Computed values

According to DFT (PBEsol), Sr2NiCuP2 (strontium nickel copper phosphide) (P-6m2) has a bulk modulus B0 of 81 GPa.